formula  symmetry  system  functional  result
anatase TiO2  I41/amd  Y on Ti's site next to interstitial H, charge 0, C1 but nearly Cs symmetry  r²SCAN  bond length H-O (at the defect) 0.972 Å; distance H···O (to the nearest acceptor that the defect's H faces) 2.069 Å; net spin moment 0 μB
rutile SnO2  P42/mnm  Zn on Sn's site next to interstitial H, charge -1, C1 symmetry  RPBE at r²SCAN's lattice  bond length H-O (at the defect) 0.986 Å; distance H···O (to the nearest acceptor that the defect's H faces) 2.019 Å
ferroelectric orthorhombic hafnium(IV) oxide  -  Mg-H pair (Mg(Hf)–H(i)), charge state -1, C1 symmetry  HSE06 at r²SCAN's lattice  bond length H-O (at the defect) 0.966 Å; distance H···O (to the nearest acceptor that the defect's H faces) 2.066 Å
cubic Y2O3  Ia-3  Si on Y's site next to interstitial H, charge +2, C1 symmetry  PBEsol at r²SCAN's lattice  bond length H-O (at the defect) 1.011 Å; distance H···O (to the nearest acceptor that the defect's H faces) 1.686 Å; mean distance from Si to 4 O neighbours (for the defect's Si) 1.698 Å